At the LAK on r2SCAN geometries level, an O atom (bonded to 3 Ga; 3.21 Å from the defect) at an O vacancy holding two H (charge 0; as two H on metals; the missing O was bonded to 1 In, 1 Ga and 2 Zn; nearest metals Zn at 1.9 Å, Zn at 2.0 Å, In at 2.2 Å, Ga at 2.3 Å and Ga at 3.6 Å) in amorphous oxide with a metal composition of In:Ga:Zn = 1:4:1 (remark: such values missed their lab check; a learned potential made the glass; includes a lasting rearrangement of the glass) shows a ¹⁷O quadrupolar coupling constant C_Q of 3.81 MHz.
According to HSE06 on r2SCAN geometries, an O atom (bonded to 2 In and 1 Ga; 3.13 Å from the defect) at interstitial H (charge -1; as H on metal; nearest metals In at 1.9 Å, In at 2.0 Å, Ga at 3.2 Å, Ga at 3.2 Å and In at 3.5 Å) in amorphous indium gallium oxide with an atomic In:Ga ratio of 1:2 (remark: such values missed their lab check; a learned potential made the glass; usually not the lowest form at this charge; includes a lasting rearrangement of the glass) has a ¹⁷O quadrupolar coupling constant C_Q of 5.94 MHz.
According to HSE06 on r2SCAN geometries, an O atom (bonded to 2 In and 1 Ga; 2.75 Å from the defect) at interstitial H (charge -1; as a hydroxyl; nearest metals In at 2.6 Å, Zn at 2.6 Å, In at 2.7 Å, Ga at 2.8 Å and Ga at 3.0 Å) in amorphous oxide with a metal composition of In:Ga:Zn = 3:2:1 (remark: such values missed their lab check; a learned potential made the glass; it may ionize in a larger cell; metals trap two of the electrons, and in HSE06 such forms are almost never as stable as charge +1) has a ¹⁷O quadrupolar coupling constant C_Q of 6.17 MHz.
At the DFT (r2SCAN) level, an O atom (bonded to 4 Zn; 2.48 Å from the defect) at two interstitial H from a split H2 (charge 0; as one H on metal and a hydroxyl; the metals nearest to either H are Zn at 1.6 Å, Zn at 2.3 Å, Zn at 2.4 Å, Zn at 2.4 Å and Zn at 2.6 Å) in amorphous indium zinc oxide with an atomic In:Zn ratio of 1:3 (remark: such values missed their lab check; a learned potential made the glass) shows a ¹⁷O quadrupolar coupling constant C_Q of -1.08 MHz and a quadrupolar asymmetry parameter η$_Q$ of 0.61.
At the HSE06 on r2SCAN geometries level, an O atom (bonded to 3 In and 1 Ga; 3.38 Å from the defect) at interstitial H (charge -1; as a hydroxyl; nearest metals Ga at 2.5 Å, In at 2.7 Å, In at 2.8 Å, In at 3.0 Å and Ga at 3.0 Å) in amorphous oxide with a metal composition of In:Ga:Zn = 2:3:1 (remark: such values missed their lab check; a learned potential made the glass; it may ionize in a larger cell; metals trap two of the electrons, and in HSE06 such forms are almost never as stable as charge +1) shows a ¹⁷O quadrupolar coupling constant C_Q of -3.54 MHz.
According to HSE06 on r2SCAN geometries, an O atom (bonded to 3 Ga at 1.83 to 1.94 Å) in amorphous indium gallium oxide with an atomic In:Ga ratio of 1:5 (defect-free, quenched sample 8) (remark: such values missed their lab check; a learned potential made the glass) has a ¹⁷O quadrupolar coupling constant C_Q of 4.54 MHz.
According to HSE06 on r2SCAN geometries, an O atom (bonded to 4 Zn; 2.96 Å from the defect) at an O vacancy (charge +2; the missing O was bonded to 4 Zn; nearest metals Zn at 1.9 Å, Zn at 2.1 Å, Zn at 2.4 Å, Zn at 3.0 Å and Zn at 3.3 Å) in amorphous Ga-Zn oxide (Ga:Zn = 1:2) (remark: such values missed their lab check; a learned potential made the glass; the sign means little, as η is near 1) has a ¹⁷O quadrupolar coupling constant C_Q of -0.84 MHz.
According to HSE06 on r2SCAN geometries, an O atom (bonded to 3 In and 1 Zn; 3.57 Å from the defect) at interstitial H (charge +1; as a hydroxyl; nearest metals Zn at 2.5 Å, Zn at 2.5 Å, In at 2.7 Å, In at 3.0 Å and In at 3.0 Å) in amorphous indium zinc oxide with an atomic In:Zn ratio of 1:1 (remark: such values missed their lab check; a learned potential made the glass) has a ¹⁷O quadrupolar coupling constant C_Q of 3.12 MHz.
At the DFT (r2SCAN) level, an O atom (bonded to 4 Zn at 1.97 to 2.03 Å) in amorphous indium zinc oxide with an atomic In:Zn ratio of 1:2 (defect-free, quenched sample 4) (remark: such values missed their lab check; a learned potential made the glass) shows a ¹⁷O quadrupolar coupling constant C_Q of -2.30 MHz and a quadrupolar asymmetry parameter η$_Q$ of 0.71.
At the DFT (r2SCAN) level, an O atom (bonded to 3 In; 3.52 Å from the defect) at interstitial H (charge -1; as H on metal; nearest metals In at 1.8 Å, In at 2.6 Å, In at 2.9 Å, In at 3.0 Å and In at 3.1 Å) in amorphous oxide with a metal composition of In:Ga:Zn = 10:1:1 (remark: such values missed their lab check; a learned potential made the glass; the structure isn't a minimum in HSE06; usually not the lowest form at this charge) shows a ¹⁷O quadrupolar coupling constant C_Q of 4.18 MHz and a quadrupolar asymmetry parameter η$_Q$ of 0.33.
According to DFT (r2SCAN), an O atom (bonded to 3 Ga at 1.83 to 1.98 Å) in amorphous gallium zinc oxide with an atomic Ga:Zn ratio of 1:1 (defect-free, quenched sample 8) (remark: such values missed their lab check; a learned potential made the glass) has a ¹⁷O quadrupolar coupling constant C_Q of 4.57 MHz and a quadrupolar asymmetry parameter η$_Q$ of 0.28.
According to DFT (r2SCAN), an O atom (bonded to 3 Ga; 3.39 Å from the defect) at an O vacancy (charge +2; the missing O was bonded to 4 Ga; nearest metals Ga at 2.1 Å, Ga at 2.1 Å, Ga at 2.3 Å, Ga at 2.4 Å and Ga at 3.1 Å) in amorphous form of Ga$_2$O$_3$ (remark: such values missed their lab check; a learned potential made the glass) has a ¹⁷O quadrupolar coupling constant C_Q of 4.87 MHz and a quadrupolar asymmetry parameter η$_Q$ of 0.52.
According to DFT (r2SCAN), an O atom (bonded to 4 Ga; 2.91 Å from the defect) at an O vacancy holding one H (charge +1; as H on metal; the missing O was bonded to 3 Ga; nearest metals Ga at 1.7 Å, Ga at 2.7 Å, Ga at 2.8 Å, Ga at 3.1 Å and Ga at 3.4 Å) in amorphous Ga-Zn oxide (Ga:Zn = 5:1) (remark: such values missed their lab check; a learned potential made the glass) has a ¹⁷O quadrupolar coupling constant C_Q of 3.06 MHz and a quadrupolar asymmetry parameter η$_Q$ of 0.58.
At the LAK on r2SCAN geometries level, an O atom (bonded to 3 In; 2.93 Å from the defect) at interstitial H (charge -1; as a hydroxyl; nearest metals Zn at 2.1 Å, Zn at 2.4 Å, In at 2.7 Å, In at 2.8 Å and In at 2.9 Å) in amorphous indium zinc oxide with an atomic In:Zn ratio of 2:1 (remark: such values missed their lab check; a learned potential made the glass; it may ionize in a larger cell; metals trap two of the electrons, and in HSE06 such forms are almost never as stable as charge +1) shows a ¹⁷O quadrupolar coupling constant C_Q of -1.77 MHz.
At the HSE06 on r2SCAN geometries level, an O atom (bonded to 2 In and 2 Zn at 1.94 to 2.15 Å) in amorphous oxide with a metal composition of In:Ga:Zn = 2:1:2 (defect-free, quenched sample 5) (remark: such values missed their lab check; a learned potential made the glass) shows a ¹⁷O quadrupolar coupling constant C_Q of -1.60 MHz.
According to HSE06 on r2SCAN geometries, an O atom (bonded to 2 In, 1 Ga and 1 Zn; 2.91 Å from the defect) at an O vacancy with one H 2.1 Å away (charge -1; as H on metal; the missing O was bonded to 1 In, 1 Ga and 1 Zn; the metals nearest to the vacant site are Zn at 1.5 Å, Ga at 1.6 Å, In at 2.4 Å, Ga at 3.1 Å and Zn at 3.3 Å) in amorphous oxide with a metal composition of In:Ga:Zn = 1:3:2 (remark: such values missed their lab check; a learned potential made the glass; the structure isn't a minimum in HSE06; metals trap two of the electrons, and in HSE06 such forms are almost never as stable as charge +1) has a ¹⁷O quadrupolar coupling constant C_Q of 2.58 MHz.
According to HSE06 on r2SCAN geometries, an O atom (bonded to 1 Ga and 3 Zn; 3.32 Å from the defect) at interstitial H (charge -1; as a hydroxyl; nearest metals Zn at 2.2 Å, Zn at 2.3 Å, Zn at 2.3 Å, Zn at 2.4 Å and Zn at 2.5 Å) in amorphous gallium zinc oxide with an atomic Ga:Zn ratio of 1:5 (remark: such values missed their lab check; a learned potential made the glass; it may ionize in a larger cell; metals trap two of the electrons, and in HSE06 such forms are almost never as stable as charge +1) has a ¹⁷O quadrupolar coupling constant C_Q of 3.38 MHz.
According to DFT (r2SCAN), an O atom (bonded to 2 In and 2 Ga at 1.87 to 2.42 Å) in amorphous indium gallium oxide with an atomic In:Ga ratio of 2:1 (defect-free, quenched sample 5) (remark: such values missed their lab check; a learned potential made the glass) has a ¹⁷O quadrupolar coupling constant C_Q of 2.43 MHz and a quadrupolar asymmetry parameter η$_Q$ of 0.75.
According to DFT (r2SCAN), an O atom (bonded to 2 In and 1 Ga; 2.75 Å from the defect) at interstitial H (charge +1; as a hydroxyl; nearest metals Ga at 2.4 Å, In at 2.6 Å, In at 2.7 Å, Zn at 2.8 Å and In at 3.0 Å) in amorphous oxide with a metal composition of In:Ga:Zn = 3:1:1 (remark: such values missed their lab check; a learned potential made the glass) has a ¹⁷O quadrupolar coupling constant C_Q of 5.73 MHz and a quadrupolar asymmetry parameter η$_Q$ of 0.25.
At the HSE06 on r2SCAN geometries level, an O atom (bonded to 1 In, 1 Ga and 1 Zn; 3.98 Å from the defect) at an O vacancy holding one H (charge -1; as H on metal; the missing O was bonded to 1 In, 1 Ga and 2 Zn; nearest metals In at 1.7 Å, Zn at 2.1 Å, Zn at 2.2 Å, Ga at 2.6 Å and Ga at 3.5 Å) in amorphous In-Ga-Zn oxide (In:Ga:Zn = 1:1:2) (remark: such values missed their lab check; a learned potential made the glass; metals trap two of the electrons, and in HSE06 such forms are almost never as stable as charge +1) shows a ¹⁷O quadrupolar coupling constant C_Q of 5.97 MHz.
At the DFT (r2SCAN) level, an O atom (bonded to 1 In, 1 Ga and 2 Zn at 1.86 to 2.18 Å) in amorphous oxide with a metal composition of In:Ga:Zn = 5:1:6 (defect-free, quenched sample 5) (remark: such values missed their lab check; a learned potential made the glass) shows a ¹⁷O quadrupolar coupling constant C_Q of 3.18 MHz and a quadrupolar asymmetry parameter η$_Q$ of 0.77.
At the DFT (r2SCAN) level, an O atom (bonded to 4 In at 2.12 to 2.29 Å) in amorphous indium gallium oxide with an atomic In:Ga ratio of 3:1 (defect-free, quenched sample 8) (remark: such values missed their lab check; a learned potential made the glass) shows a ¹⁷O quadrupolar coupling constant C_Q of 2.46 MHz and a quadrupolar asymmetry parameter η$_Q$ of 0.43.
At the HSE06 on r2SCAN geometries level, an O atom (bonded to 1 In and 3 Zn; 3.00 Å from the defect) at an O vacancy (charge +2; the missing O was bonded to 4 Zn; nearest metals Zn at 1.9 Å, Zn at 2.2 Å, Zn at 2.5 Å, Zn at 2.5 Å and Zn at 3.3 Å) in amorphous indium zinc oxide with an atomic In:Zn ratio of 1:5 (remark: such values missed their lab check; a learned potential made the glass) shows a ¹⁷O quadrupolar coupling constant C_Q of -3.94 MHz.
At the LAK on r2SCAN geometries level, an O atom (bonded to 2 In, 1 Ga and 1 Zn; 3.03 Å from the defect) at interstitial H (charge -1; as a hydroxyl; nearest metals Ga at 2.5 Å, Ga at 2.5 Å, Ga at 2.8 Å, In at 2.8 Å and In at 3.0 Å) in amorphous oxide with a metal composition of In:Ga:Zn = 1:2:1 (remark: such values missed their lab check; a learned potential made the glass; it may ionize in a larger cell; metals trap two of the electrons, and in HSE06 such forms are almost never as stable as charge +1; includes a lasting rearrangement of the glass) shows a ¹⁷O quadrupolar coupling constant C_Q of -1.71 MHz.